Calculated properties

WC predicts that hexagonal TaTi$_{2}$C$_{2}$Si in P$\bar{6}$m2 has a DOS within ~0.4 eV of E$_{F}$ of 0.366 states/eV per atom. PBEsol predicts that Na2TiMoO6 in P4/mmm has a formation energy from the elements of -2.35 eV/atom.